First-principles data

## UTa3O10 in Fddd
r2SCAN+U results
n(U 6d) per atom summed over filled states: 1.5
barycentre of the filled part of the U 6d band referenced to the valence band edge Ev: -4.10 eV
n(U 5f) per atom summed over filled states: 2.7
barycentre of the filled part of the U 5f band referenced to the valence band edge Ev: -1.72 eV
n(Ta 5d) per atom summed over filled states: 2.3
barycentre of the filled part of the Ta 5d band referenced to the valence band edge Ev: -5.01 eV

## La2Ru2GaSn in Cm, no. 8
DFT (r2SCAN) results
n(Sn 5p) per atom summed over filled states: 2.7
band center ε_5p − EF of occupied Sn states: -2.41 eV

## Ca2BiF in P4/nmm, no. 129
DFT (r2SCAN) results
n(Bi 6s) per atom summed over filled states: 1.8
barycentre of the filled part of the Bi 6s band referenced to the valence band edge Ev: -10.12 eV
n(Bi 6p) per atom summed over filled states: 5.0
barycentre of the filled part of the Bi 6p band referenced to the valence band edge Ev: -1.45 eV
n(F 2p) per atom summed over filled states: 5.8
barycentre of the filled part of the F 2p band referenced to the valence band edge Ev: -7.70 eV

## RbKZnH4 in Cmcm, no. 63
DFT (r2SCAN) results
n(Rb 4p) per atom summed over filled states: 6.0
barycentre of the filled part of the Rb 4p band referenced to the valence band edge Ev: -10.24 eV
n(K 3p) per atom summed over filled states: 6.0
barycentre of the filled part of the K 3p band referenced to the valence band edge Ev: -13.15 eV
n(Zn 3d) per atom summed over filled states: 10
barycentre of the filled part of the Zn 3d band referenced to the valence band edge Ev: -5.12 eV

## LaY2Pt4 in Immm, no. 71
DFT (r2SCAN) results
n(Pt 5d) per atom summed over filled states: 9.0
band center ε_5d − EF of occupied Pt states: -3.35 eV

## ZnN4H8Cl2 in C2/m, no. 12
r2SCAN+rVV10 results
n(Cl 3p) per atom summed over filled states: 5.7
barycentre of the filled part of the Cl 3p band referenced to the valence band edge Ev: -1.31 eV

## C12H44N4O16P4 in P-1, no. 2
r2SCAN+rVV10 results
n(C 2p) per atom summed over filled states: 3.1
barycentre of the filled part of the C 2p band referenced to the valence band edge Ev: -4.19 eV
n(H 1s) per atom summed over filled states: 0.6
barycentre of the filled part of the H 1s band referenced to the valence band edge Ev: -4.78 eV
n(P 3p) per atom summed over filled states: 1.2
barycentre of the filled part of the P 3p band referenced to the valence band edge Ev: -5.17 eV

## UI2F in R3m, no. 160
r2SCAN+rVV10 results
n(U 6d) per atom summed over filled states: 1.3
barycentre of the filled part of the U 6d band referenced to the valence band edge Ev: -4.63 eV
n(U 5f) per atom summed over filled states: 3.2
barycentre of the filled part of the U 5f band referenced to the valence band edge Ev: -0.26 eV
n(I 5p) per atom summed over filled states: 5.2
barycentre of the filled part of the I 5p band referenced to the valence band edge Ev: -3.44 eV

## CsCaInO3 in Cmcm, no. 63
DFT (r2SCAN) results
n(Cs 5p) per atom summed over filled states: 5.9
barycentre of the filled part of the Cs 5p band referenced to the valence band edge Ev: -7.36 eV
n(In 5s) per atom summed over filled states: 0.6
barycentre of the filled part of the In 5s band referenced to the valence band edge Ev: -4.47 eV
n(In 5p) per atom summed over filled states: 0.8
barycentre of the filled part of the In 5p band referenced to the valence band edge Ev: -2.66 eV

## Fe9Ti7O24 in P1
r2SCAN+U results
n(Fe 3d) per atom summed over filled states: 6.0
barycentre of the filled part of the Fe 3d band referenced to the valence band edge Ev: -4.21 eV
n(Ti 3d) per atom summed over filled states: 1.9
barycentre of the filled part of the Ti 3d band referenced to the valence band edge Ev: -4.88 eV
n(O 2p) per atom summed over filled states: 5.0
barycentre of the filled part of the O 2p band referenced to the valence band edge Ev: -4.33 eV

## C14H15N3O5S2 in P1, no. 1
r2SCAN+rVV10 results
n(C 2p) per atom summed over filled states: 2.8
barycentre of the filled part of the C 2p band referenced to the valence band edge Ev: -4.52 eV
n(H 1s) per atom summed over filled states: 0.6
barycentre of the filled part of the H 1s band referenced to the valence band edge Ev: -5.97 eV
n(O 2p) per atom summed over filled states: 4.7
barycentre of the filled part of the O 2p band referenced to the valence band edge Ev: -3.26 eV

## IrO2F in Cc, no. 9
DFT (r2SCAN) results
n(Ir 5d) per atom summed over filled states: 6.4
band center ε_5d − EF of occupied Ir states: -4.53 eV
n(O 2p) per atom summed over filled states: 4.7
band center ε_2p − EF of occupied O states: -4.62 eV
n(F 2p) per atom summed over filled states: 5.6
band center ε_2p − EF of occupied F states: -5.28 eV

## W2FePt in I4/mmm, no. 139
DFT (r2SCAN) results
n(W 5d) per atom summed over filled states: 5.0
band center ε_5d − EF of occupied W states: -3.11 eV
n(Fe 3d) per atom summed over filled states: 6.6
band center ε_3d − EF of occupied Fe states: -2.87 eV
n(Pt 5d) per atom summed over filled states: 8.8
band center ε_5d − EF of occupied Pt states: -4.63 eV

## Cs3Bi(AsO4)2 in P-3m1
DFT (r2SCAN) results
n(Cs 5p) per atom summed over filled states: 5.9
barycentre of the filled part of the Cs 5p band referenced to the valence band edge Ev: -6.70 eV
n(Bi 6s) per atom summed over filled states: 1.8
barycentre of the filled part of the Bi 6s band referenced to the valence band edge Ev: -7.74 eV
n(Bi 6p) per atom summed over filled states: 1.2
barycentre of the filled part of the Bi 6p band referenced to the valence band edge Ev: -4.70 eV

## PtCu2Zn3 in P-3m1, no. 164
DFT (r2SCAN) results
n(Pt 5d) per atom summed over filled states: 9.4
band center ε_5d − EF of occupied Pt states: -3.68 eV
n(Cu 3d) per atom summed over filled states: 9.8
band center ε_3d − EF of occupied Cu states: -3.28 eV
n(Zn 3d) per atom summed over filled states: 10
band center ε_3d − EF of occupied Zn states: -7.67 eV

## orthorhombic Ba2SiP4
r2SCAN+rVV10 results
n(Ba 5p) per atom summed over filled states: 6.0
barycentre of the filled part of the Ba 5p band referenced to the valence band edge Ev: -13.26 eV
n(Si 3p) per atom summed over filled states: 2.5
n(P 3p) per atom summed over filled states: 4.1
barycentre of the filled part of the P 3p band referenced to the valence band edge Ev: -2.77 eV

## CuPdRhSe4 in Imma, no. 74
DFT (r2SCAN) results
n(Se 4p) per atom summed over filled states: 4.4
band center ε_4p − EF of occupied Se states: -3.62 eV

## C15H15FN4O4 in P-1
r2SCAN+rVV10 results
n(C 2p) per atom summed over filled states: 2.6
barycentre of the filled part of the C 2p band referenced to the valence band edge Ev: -5.38 eV
n(H 1s) per atom summed over filled states: 0.6
barycentre of the filled part of the H 1s band referenced to the valence band edge Ev: -5.70 eV
n(O 2p) per atom summed over filled states: 4.7
barycentre of the filled part of the O 2p band referenced to the valence band edge Ev: -3.49 eV

## Ta4Nb7 in P-1, no. 2
DFT (r2SCAN) results
n(Ta 5d) per atom summed over filled states: 3.9
band center ε_5d − EF of occupied Ta states: -1.69 eV
n(Nb 4d) per atom summed over filled states: 4.3
band center ε_4d − EF of occupied Nb states: -1.66 eV

## Cs2PaCl6 in P-3m1
r2SCAN+rVV10 results
n(Cs 5p) per atom summed over filled states: 6.0
barycentre of the filled part of the Cs 5p band referenced to the valence band edge Ev: -8.81 eV
n(Pa 6d) per atom summed over filled states: 2.2
n(Pa 5f) per atom summed over filled states: 1.8
barycentre of the filled part of the Pa 5f band referenced to the valence band edge Ev: -1.66 eV
n(Cl 3p) per atom summed over filled states: 5.4

## Ag2ScTe3 in C2/m, no. 12
r2SCAN+rVV10 results
n(Te 5p) per atom summed over filled states: 4.6
band center ε_5p − EF of occupied Te states: -2.27 eV

## V2CoGa in P4/mmm, no. 123
DFT (r2SCAN) results
n(V 3d) per atom summed over filled states: 4.0
band center ε_3d − EF of occupied V states: -1.68 eV
n(Co 3d) per atom summed over filled states: 7.7
band center ε_3d − EF of occupied Co states: -2.54 eV
n(Ga 4s) per atom summed over filled states: 1.2
band center ε_4s − EF of occupied Ga states: -7.45 eV

## MgCu4Ge in F-43m, no. 216
DFT (r2SCAN) results
n(Cu 3d) per atom summed over filled states: 9.8
band center ε_3d − EF of occupied Cu states: -3.12 eV
n(Ge 4s) per atom summed over filled states: 1.7
band center ε_4s − EF of occupied Ge states: -8.42 eV
n(Ge 4p) per atom summed over filled states: 3.6
band center ε_4p − EF of occupied Ge states: -3.50 eV

## hcp Xe in P63/mmc, no. 194
r2SCAN+rVV10 results
n(Xe 5p) per atom summed over filled states: 6.0
barycentre of the filled part of the Xe 5p band referenced to the valence band edge Ev: -0.75 eV